First-principles data

We ran TASK on r2SCAN geometries on Cd-doped SiGe (F-43m, 7.3×10²⁰ cm⁻³, 3.12% of Ge sites substituted) (ordered alloy, neutral dopants in a periodic supercell, undoped r2SCAN lattice parameters, without SOC) (remark: the same calculation in HSE06 missed its lab check) and found that its computed shift in bandgap energy from the undoped to the doped crystal (host-like band edges) is -0.296 eV.
We ran ωB97M-V/SMD//B3LYP-D4 on the second intermediate in the aqueous cleavage of the Ge-Ge bond of Ge(GeH3)(OH)2-GeH3 (a cluster model of germanium) by HF2⁻ (3 further explicit waters, etchant at 1 mol/L, associative path; at this point: with the bond broken and a new group on the center) and found that its IAO charge on the central Ge atom is 1.38 e, its IAO charge on the leaving Ge is -0.38 e and its bond order (Wiberg) of the new Ge–F linkage is 0.60.
We ran RPBE//rev-vdW-DF2 on CH3CH2OH on CH2CHCH2-precovered Ru(0001) (2.9 CH2CHCH2/nm²) (1.02 nm² surface supercell) (remark: the same calculation in rev-vdW-DF2 missed its lab check on clean surfaces) and found that its adsorption energy ΔE_ads (exothermic negative) is 0.32 eV.
We ran optB88-vdW//rev-vdW-DF2 on SiHCl adsorbed on Co/Si-terminated CoSi(100) precovered with 13.7 Si per nm² (1.17 nm² cell) (remark: the same calculation in rev-vdW-DF2 missed its lab check on clean surfaces) and found that its energy of formation from SiH4(g), HCl(g) and H2(g) is -1.27 eV and its adsorption energy relative to that on the clean surface (positive = destabilized) is 0.40 eV.
When Mo_Mg in MgZn3Se4 (P-43m, No. 215) (alloy with ordered site occupancies) is calculated with DD-RSH-CAM (remark: less sure for a partly filled d or f shell), the (2+/+) level relative to the valence band maximum is 1.19 eV, the (2+/+) level's depth below the conduction band minimum is 2.18 eV, the (+/0) level relative to the valence band maximum is 1.90 eV, the (+/0) level's depth below the conduction band minimum is 1.47 eV, the (0/−) level relative to the valence band maximum is 2.95 eV and the (0/−) level's depth below the conduction band minimum is 0.42 eV.
When a Zn atom (bonded to 4 O; 3.52 Å from the defect) at an O vacancy holding one H (charge +1; as H on metal; the missing O was bonded to 1 Ga and 3 Zn; nearest metals Zn at 1.8 Å, Zn at 1.8 Å, Zn at 2.2 Å, Ga at 2.7 Å and Zn at 3.3 Å) in In-Ga-Zn oxide (amorphous, 1:1:2 metal atomic ratio) is calculated with HSE06 on r2SCAN geometries (remark: such values missed their lab check; a learned potential made the glass; the sign means little, as η is near 1), the C_Q(⁶⁷Zn) is -10.9 MHz.
We ran r2SCAN+rVV10//rev-vdW-DF2 on the step HF* → F* + H* on the Al-terminated Al3Ta(110) surface with a F precoverage of 17.2 nm⁻² (1.4 nm² surface supercell) (remark: the same calculation in rev-vdW-DF2 missed its lab check on clean surfaces' barriers; the surface itself rearranges; the layer rearranges into a lower form than its reference; the layer has a lower arrangement that the search missed; counts from the reactant's rearranged layer; the top may be too high, as its layer is in a higher form than the reactant's; may include a further rebuilding of the surface; the layer is metastable) and found that its forward barrier E_a,fwd, referenced to the adsorbed reactant is 1.34 eV and its reverse activation barrier from the separately adsorbed products is 2.51 eV.
When Cl* on Ni/Si-terminated NiSi(111) with 5.2 CH3* per nm² (1.16 nm² surface supercell) is calculated with optB88-vdW//rev-vdW-DF2 (remark: the same calculation in rev-vdW-DF2 missed its lab check on clean surfaces), the adsorption energy ΔE_ads (exothermic negative) is -3.09 eV and the adsorption energy relative to that on the clean surface (positive = destabilized) is 0.73 eV.
We ran r2SCAN+rVV10//rev-vdW-DF2 on IrCl(CO)3 adsorbed on Al/Ir-terminated IrAl(110) precovered with 3.9 Al per nm² (1.02 nm² cell) (remark: the same calculation in rev-vdW-DF2 missed its lab check on clean surfaces; an adsorbed state may be short-lived; it may split as it lands) and found that its adsorption energy ΔE_ads (exothermic negative) is -3.23 eV.
We ran CCSD(T)//PBE0-D3(BJ) on the gas-phase reaction Hf(NMe2)3(OAc) → Hf(NMe2)3 + OAc (remark: not checked against measurements; the program warned about an electronic state) and found that its bond-breaking enthalpy at 298 K is 577.9 kJ/mol.
We ran hybrid DFT (HSE06) on an Y_Ti-Al_Ti pair in anatase TiO2 (lowest-energy structure taken separately for each charge) (remark: not checked against measurements) and found that its ΔE_f (q = 0) at a hydrostatic volume change ΔV/V_0 = -1.5% is 282 meV, its ΔE_f (q = 0) at a hydrostatic volume change ΔV/V_0 = +1.5% is -294 meV, its ΔE_form (-2% biaxial strain, (001) plane, q = 0) is 5 meV, its ΔE_form (-1% strain, uniaxial stress ∥ [100], q = 0, most stable orientation) is -36 meV and its ΔE_form (+1% strain, uniaxial stress ∥ [100], q = 0, most stable orientation) is -43 meV.
When Hf substituting for Ga near the a-HfO2/a-InGaZnO4 interface (3.3 Å into the amorphous InGaZnO4 from interface 1, at a site bonded to 4 O, Fermi level at the VBM of amorphous InGaZnO4, against hcp Hf and α-Ga) is calculated with HISS (remark: one site in one model; not converged with the cell's size; a hybrid's energy for a metal is a doubtful reference; not checked against measurements), the formation energy, charge state +1 is -7.59 eV.
When a V_N-Be_B pair in BN (F-43m, No. 216) (q = +2) is calculated with DFT (r2SCAN) (remark: such values missed their lab check, which had only other elements), the B 1s core-electron binding energy shift ΔCEBE referenced to defect-free bulk (initial-state model, mean of 3 atoms at a distance of 2.4 Å from the defect centre) is 2.09 eV and the B 1s core-electron binding energy shift ΔCEBE referenced to defect-free bulk (initial-state model, mean of 3 atoms at a distance of 3.1 Å from the defect centre) is 0.83 eV.
When polar orthorhombic (Pca21) ZrO2 with Ga on 6.25% of the cation sites and compensating vacancies on 1.56% of the O sites (biaxially strained (+1%) (001) film, single Zr30Ga2O63 SQS, coherent polarization reversal, O-crossing path through Pbcm (cation planes traversed)) is calculated with r2SCAN+rVV10, the average anion displacement relative to the cations is 0.778 Å and the effective anion charge averaged over the switching path is -2.03 e.
When solid Cr(C10H14O)(CO)3 (C10H14O has SMILES CCOCCc1ccccc1) (4 formula units per primitive cell of the P21/c molecular crystal) is calculated with rev-vdW-DF2 (remark: this method missed its lab check on differences between like compounds; melting and decomposition are ignored; this method overstates metal-organics' vapor pressures, on average over tenfold; this functional's sublimation energies depend on the pseudopotentials), the base-10 logarithm of the vapor pressure in Pa at 25 °C is -3.9, the base-10 logarithm of the vapor pressure in Pa at 100 °C is 0.3, the base-10 logarithm of the vapor pressure in Pa at 150 °C is 2.3, the base-10 logarithm of the vapor pressure in Pa at 200 °C is 3.8 and the solid–vapour equilibrium temperature at 1 Torr is 419 K.
We ran ωB97M-V without VV10//ωB97X-D3(BJ) on gaseous Y(allyl)3 (name: tris(allyl)yttrium) (remark: not checked against measurements) and found that its mean static electronic polarisability is 22.6 Å³.
We ran rev-vdW-DF2 on an ordered monolayer of the phosphonic acid C6H7O3P (R-PO(OH)2 → RPO3H* + H*, R = phenyl, H* on a surface anion) on bare tetragonal SrTiO3(001), TiO2-ended (surface density 2.2 molecules per nm², 2 in each cell) (remark: this kind of calculation missed its lab check; such changes were mostly too negative) and found that its coating-induced work function change Δφ from the vacuum level shift under flat-band conditions is -0.82 eV.
We ran r2SCAN on r2SCAN+rVV10 geometries on a Cl atom (bonded to 2 Ir of the surface) of reacted SiMe2Cl2 (split into C2H6ClSi (on Ir and O) and Cl (on Ir)) on p(2×2)-O/Ir(111) (0.25 ML, fcc hollow) (surface concentration Γ = 0.98 nm⁻²) (remark: other products may be lower) and found that its Bader effective charge of chlorine in the ground state is -0.38 e, its atoms-in-molecules (AIM) charge on Cl with the core vacancy present and its charge counted is 0.03 e and its Bader electrons gained by the adsorbate upon core-hole creation (overestimates the charge transfer) is 0.62.
When a Zn atom (bonded to 4 O at 1.93 to 2.02 Å) in amorphous In-Zn oxide (In:Zn = 1:2) (defect-free, quenched sample 4) is calculated with LAK on r2SCAN geometries (remark: such values missed their lab check; a learned potential made the glass), the C_Q(⁶⁷Zn) is 13.7 MHz.
We ran r2SCAN molecular dynamics on one impact of a neutral 25 eV Ar atom on Si(111), with one H on each top Si atom, after 7.8 exchanges per nm² of H for F (incident along the normal, aimed at a point 0.1 Å from the highest Si atom, on a line that passes 0.10 Å from F 1.6 Å above the top and 0.10 Å from Si at the top, slab at 0 K, depths below the host's highest atom, negative above it) (remark: one trajectory, not a mean) and found that its potential energy gained by the system at time 1.2 fs is -0.01 eV, its potential energy gained by the system at time 7.1 fs is 0.14 eV, its potential energy gained by the system at time 13 fs is 2.00 eV, its potential energy gained by the system at time 20.5 fs is 11.25 eV, its potential energy gained by the system at time 21.9 fs is 12.26 eV and its potential energy gained by the system at time 51.2 fs is 7.06 eV.
We ran r2SCAN+rVV10 on Ga and Gd co-doped wurtzite AlN (4.17% and 4.17% of cation sites, respectively) (zero stress, one Al44Ga2Gd2N48 special quasirandom structure (SQS)) and found that its effective coordination number of N is 3.9 and its average bond distance of N to its bonded neighbors is 1.900 Å.
We ran r2SCAN+rVV10//rev-vdW-DF2 on HF on Al-terminated ZrAl3(110) with the ZrAl₃-type (D0₂₃) structure (remark: the same calculation in rev-vdW-DF2 missed its lab check; some starts fell apart, so it may be short-lived) and found that its adsorption energy ΔE_ads (exothermic negative) is -0.31 eV.
We ran DFT (PBEsol) on the band of the symmetric N-H stretch of NH2 bonded to Si (the lower in wavenumber of 2 such; one mode per cell) at the reacting site after the step N-H* + SiMe3(NMe2) → N-SiMe3* + HNMe2 on amorphous Si3N4 slab bearing 4.3 NH2 and 4.3 NH per square nanometer of surface (1.2 nm² supercell) (remark: not checked against measurements; one small patch, and a learned potential made the glass; the product may have lower forms; rough, from few k-points) and found that its I_IR per cell (in-plane, x + y) is 75 km/mol.
When an O atom (bonded to 1 In and 3 Ga; 2.75 Å from the defect) at an O vacancy holding two H (charge +2; as one H on metal and a hydroxyl; the missing O was bonded to 1 In and 2 Ga; nearest metals Ga at 1.9 Å, In at 2.2 Å, Ga at 2.5 Å, Ga at 2.8 Å and Ga at 3.6 Å) in amorphous In-Ga oxide (In:Ga = 1:2) is calculated with LAK on r2SCAN geometries (remark: such values missed their lab check; a learned potential made the glass), the nuclear quadrupole coupling constant C_Q of ¹⁷O is 1.95 MHz.